Computed values

Formula	Functional	Remark	Result
YScO3 (001) [Pnma] covered by LaSn3 (110) [Pm-3m]	r²SCAN+rVV10	-	minimum distance across the interface d_min 2.30 angstrom; potential step due to the interface dipole 0.35 eV
Te (10-10) [P3121] covered by TiB (001) [Pnma]	r²SCAN+rVV10 with HSE06 band edges	this method failed a lab check: a barrier's change between two metals on one substrate	ΦBn 0.28 eV; ΦBp 0.13 eV